Computed values

Crystal & Space group & Theory & Remark & Enthalpy of mixing ΔH_mix from the Fm-3m end members MgO and CdO [meV per atom] \\
\hline
cubic Cd3MgO4 & Pm-3m, cubic & DFT-r2SCAN & doubtful: it includes the strain energy of another functional's geometry & 106.3 \\